Computed values

PBEsol run on BaSr2CaSb2O [I4mm, tetragonal] finished: formation energy = -1.61 eV/atom
rVV10 run on GaAlSe3 [Cmc2_1, orthorhombic], sheet, 1 monolayer finished: formation energy = -0.61 eV/atom